DFT results

Calculations on a Va(Ge)^{×} center in Ge1 N1 Ti2 (R-3m) (28-atom simulation cell, with respect to the elemental phases) with optB88-vdW (remark: doubtful: it includes the strain energy of another functional's geometry) yield an energy of formation of 0.99 eV.
With PET-OMAD-S (machine-learned potential), we obtain for a C(i)^{×} center in Cu2 Ge2 Ni3 (R-3m) (28-atom simulation cell, with respect to the elemental phases) an energy of formation of 2.90 eV.
With rMS-RPBEl, we obtain for ordered CaPtIn1.5Ga0.5 (Cm) a N(E) within ~0.4 eV of EF of 0.394 states/eV per atom.
Calculations on the C1 Ta1 Ti1(11-20) surface (P3m1) (t_film = 6.1 Å) with optB88-vdW yield a N(E) within ~0.2 eV of EF of 0.809 states/eV per atom.
With GGA-PBEsol, we obtain for Sn5GeSe6 (C2/m) a K0 of 56 GPa.
Calculations on an Au(Ge) center in Ge2 Nb1 (P3212) (1 out of 18) with MS1 yield a N(E) within ~0.4 eV of EF of 0.336 states/eV per atom.
With HSE06 hybrid DFT, we obtain for the (110) surface of TiW3 (Fm-3m) (8.9 Å film) a N(E) within ~0.2 eV of EF of 0.704 states/eV per atom.
With PET-OMat-S (machine-learned potential), we obtain for Sc4Rh8Zn2InGe (C2/m) an average volume per atom of 15.6 Å³/atom.